According to r2SCAN+rVV10, the reaction AsH2C(CH3)3(g) → AsHC(CH3)3* + H* (dissociative adsorption) at the two atoms of one dimer (bare As and bare As) on clean GaAs(001) β2(2×4) (top dimer, 2.55 nm² surface cell) has a transition-state interatomic distance of the As–As bond made in the reaction of 3.06 angstrom, a TS distance between the H and As atoms that become bonded of 1.53 angstrom, a TS bond length of the As–H bond that is cleaved of 2.53 angstrom and a lower bound on the imaginary mode frequency at the first-order saddle point of 446 cm^-1.